{"formula": "gaseous ZnC15H38N4Si2, the monomer of Zn2(C9H20N3)2(hmds)2 (C9H20N3 has SMILES CCN(CC)C(=[N-])N(CC)CC)", "case": "from the crystal with space group P-1, Z = 2 per primitive cell", "xc": "rev-vdW-DF2", "electric dipole moment [D]": 2.72}